GGA-PBEsol predicts that chalcopyrite zinc tin nitride(110) in I4̄2d (t_film = 6.7 Å) has a surface energy of 1.6 J/m². r²SCAN+SOC gives Sc₄Au₃Ge(101̄0) in R3̄m (t_film = 4.1 Å) (remark: doubtful: it includes the strain energy of another functional's geometry) a surface energy of 1.3 J/m². GGA-PBEsol gives ScHfP₂(101̄0) in R3̄m (t_film = 6.4 Å) a surface energy of 2.2 J/m². HSE gives La₃Pt₄Ge₂(010) in C2/m (t_film = 6.5 Å) (remark: doubtful: it includes the strain energy of another functional's geometry) a surface energy of 1.2 J/m². r²SCAN+D4 gives InAlTe₃(001) in P2₁/c (t_film = 11.1 Å) a surface energy of 0.4 J/m². SevenNet-l3i5 (machine-learned potential) gives Mg₂AuAg(110) in Fm3̄m (t_film = 6.9 Å) a surface energy of 0.6 J/m². r²SCAN gives CaIrGaSn(110) in Cmc2₁ (t_film = 11.8 Å) a surface energy of 1.2 J/m². r²SCAN predicts that the (110) face of CaP₃ (calcium triphosphide) in C2/m (t_film = 10.6 Å) has a surface energy of 0.9 J/m². HSE predicts that the (100) surface of RbKBi2O4 in C2 (6.5 Å film) has a surface energy of 0.4 J/m². HSE predicts that La₆IrSn₂(101̄0) in P6̄2m (t_film = 22.0 Å) (remark: doubtful: it includes the strain energy of another functional's geometry) has a surface energy of 0.7 J/m². DFT-LDA predicts that Ru₅RhPt₂(112̄0) in P3m1 (t_film = 6.8 Å) (remark: doubtful: it includes the strain energy of another functional's geometry) has a surface energy of 3.5 J/m². GGA-PBEsol gives the (100) surface of RuN2 in Pnnm (4.1 Å film) a surface energy of 2.6 J/m². optPBE-vdW gives SrPd₂Al(112̄0) in R3̄m (t_film = 8.7 Å) (remark: doubtful: it includes the strain energy of another functional's geometry) a surface energy of 1.0 J/m². r²SCAN+rVV10 predicts that Sn₃Ge₄C(112̄0) in P3m1 (t_film = 8.1 Å) has a surface energy of 0.8 J/m². HISS predicts that NiAs-type cobalt monoantimonide(112̄0) (t_film = 3.8 Å) (remark: doubtful: it includes the strain energy of another functional's geometry) has a surface energy of 0.3 J/m². PET-OMAD-S (machine-learned potential) gives Sc₂Hf₃N₄(101̄1) in P3̄m1 (t_film = 10.8 Å) a surface energy of 2.3 J/m². DFT-LDA gives InGa₄PAs₄(112̄0) in R3m (t_film = 8.1 Å) (remark: doubtful: it includes the strain energy of another functional's geometry) a surface energy of 0.7 J/m². HSE gives HfVO₄(001) in P2₁/c (t_film = 4.9 Å) (remark: doubtful: it includes the strain energy of another functional's geometry) a surface energy of 1.1 J/m². r²SCAN+rVV10 gives BaLaSi₂(100) in Cmcm (t_film = 6.8 Å) (remark: doubtful: it includes the strain energy of another functional's geometry) a surface energy of 1.1 J/m². PET-OMat-S (machine-learned potential) predicts that Ca₃Ag₂Zn(100) in Cmmm (t_film = 5.1 Å) has a surface energy of 0.5 J/m². r²SCAN predicts that Na₂LiCoH₆(112̄0) in P3̄m1 (t_film = 7.5 Å) has a surface energy of 0.5 J/m². HSE gives the (112̄0) face of In₂O₃ (indium(III) oxide) in R3̄ (t_film = 8.3 Å) a surface energy of 1.2 J/m². HSE predicts that Rh₂Ni(101̄0) in P3̄m1 (t_film = 6.8 Å) (remark: doubtful: it includes the strain energy of another functional's geometry) has a surface energy of 2.1 J/m². r²SCAN gives the (110) surface of CsCl-type LaTl in Pm-3m (11.1 Å film) a surface energy of 0.8 J/m². r²SCAN gives TlMnVCl₆(112̄0) in P312 (t_film = 12.6 Å) (remark: doubtful: the reference from which the result counts may be unsound) a surface energy of 0.1 J/m². HISS gives Hf₂Ru(110) in P4/mmm (t_film = 4.5 Å) (remark: doubtful: it includes the strain energy of another functional's geometry) a surface energy of 2.1 J/m². HSE gives AuCu₃In(001) in Imma (t_film = 19.1 Å) (remark: doubtful: it includes the strain energy of another functional's geometry) a surface energy of 1.1 J/m². OFR2 predicts that RuIr₂Si₂(101̄1) in P3̄m1 (t_film = 11.4 Å) (remark: doubtful: it includes the strain energy of another functional's geometry) has a surface energy of 2.2 J/m². r²SCAN gives the (11-20) surface of LuBiO3 in R3c (5.9 Å film) a surface energy of 0.8 J/m². HSE gives the (110) surface of Fr2Se in Fm-3m (8.9 Å film) a surface energy of 0.2 J/m². EAM (force field) gives the (100) face of Ti₃Al (trititanium aluminide) in I4/mmm (t_film = 7.9 Å) a surface energy of 1.3 J/m². BEEF-vdW predicts that TaNb₂As(100) in I4̄ (t_film = 10.3 Å) (remark: doubtful: it includes the strain energy of another functional's geometry) has a surface energy of 2.2 J/m².